DFT results

Formula	System	Method	Ionization potential (IP) [eV]
X2 phase yttrium oxyorthosilicate (10-1)	terminated by O over O and Y, from the bulk band edges	HSE06	8.1